Computed values

- HfMoCo2Si4 (Pmmm): GGA-PBEsol density of states within about 0.2 eV of the Fermi level 0.560 states/eV per atom, shear modulus (Hill average) 49.14 GPa, Young's modulus (Hill average) 135.6 GPa, Poisson's ratio (Hill average) 0.380, longitudinal speed of sound in a polycrystal 5.608 km/s, transverse speed of sound in a polycrystal 2.472 km/s
- Hf2Pt3SSe9 (Cm): LDA mean electron mass 0.59 electron masses
- InGa3P3As (R3m, no. 160): PET-OMAD-S (machine-learned potential) volume 22.0 Å³ per atom
- YZnGa (Imm2), -2% uniaxial strain along [001]: GGA-PBEsol longest distance from Y to its first shell of neighbours 3.589 Å, mean transverse strain 0.501 %
- Li5AgSe4 (C2/m): HSE06 (remark: doubtful) calculated smallest direct gap 1.101 eV
- MnPb4S2Te3 (I4mm, no. 107): r²SCAN (remark: doubtful: it includes the strain energy of another functional's geometry) energy of formation -0.51 eV per atom
- B19 VPt (Pmma, no. 51), +2.4% strain applied along the [100] axis: LDA calculated band gap 0.00 eV
- Fe7Sn (I4/mmm), -1% uniaxial strain along [001]: r²SCAN density of states within about 0.2 eV of the Fermi level 0.502 states/eV per atom, spin polarisation near the Fermi level -31.26 %, largest spin moment on one atom 2.681 μB
- Li4MnTe4 (I-42m): r²SCAN density of states within about 0.2 eV of the Fermi level 0.361 states/eV per atom, spin polarisation near the Fermi level 99.34 %, elastic constant C11 21.20 GPa, elastic constant C12 27.09 GPa, elastic constant C13 14.73 GPa, elastic constant C33 16.90 GPa
- WSn3Se8 (P3m1, no. 156): MS2 (remark: doubtful: the average over energy may be far from the value at the Fermi level itself, and can even change the other way) density of states within about 0.4 eV of the Fermi level 0.204 states/eV per atom
- ordered HgSe0.8Te0.2 (R3m, no. 160), under biaxial strain of +3% in the (0001) plane: r²SCAN volume 31.9 Å³ per atom
- Pt3SSe2Te3 (P3m1, no. 156): PET-OMat-S (machine-learned potential) (remark: doubtful: it includes the strain energy of another functional's geometry) energy of formation -0.35 eV per atom
- VIrCoNi (Pmmm, no. 47): mBEEF (remark: doubtful: it includes the strain energy of another functional's geometry) energy of formation -0.37 eV per atom
- B2SbAs (Cm), +3% uniaxial strain along [100], other dimensions held: LDA calculated smallest direct gap 0.509 eV
- C8H6N2O2Te4 (P-1, no. 2), pressurized to 1.5 GPa: r²SCAN+D3(BJ) volume 13.1 Å³ per atom
- Mn2FeCo4Ni5 (Pmm2): r²SCAN density of states within about 0.4 eV of the Fermi level 0.763 states/eV per atom, spin polarisation near the Fermi level -46.69 %, largest spin moment on one atom 3.455 μB
- InGa5B2Sb8 (R3m, no. 160): r²SCAN density 5.626 g/cm³, mean distance to the nearest neighbour 2.531 Å, lattice constant a 4.224 Å, lattice constant c 83.61 Å, mean distance from the Sb site to its first shell of neighbours 2.596 Å
- La3LuBiSb3 (Amm2, no. 38), under biaxial strain of +0.75% in the (001) plane: r²SCAN volume 34.2 Å³ per atom
- ZrSi5N8 (F-43m, no. 216): GGA-PBEsol static permittivity 15.6
- HgIn4P4Te (R3m, no. 160): LDA (remark: doubtful: it includes the strain energy of another functional's geometry) energy of formation -0.16 eV per atom
- rock-salt InAs (Fm-3m): r²SCAN (remark: doubtful) elastic constant C11 149.3 GPa
- Pb3SeOI2 (Cm, no. 8): HSE06 density 6.470 g/cm³, mean distance to the nearest neighbour 2.688 Å, lattice constant a 14.36 Å, lattice constant b 4.138 Å, lattice constant c 8.460 Å, β of the conventional cell 97.75 °
- YLuSi2O7 (C2), on the lattice of YLuGe2O7: GGA-PBEsol calculated band gap 4.50 eV
- NaCdSi (P4/nmm, no. 129), lattice fixed to that of NaAlSi: r²SCAN+rVV10 density of states within about 0.2 eV of the Fermi level 0.284 states/eV per atom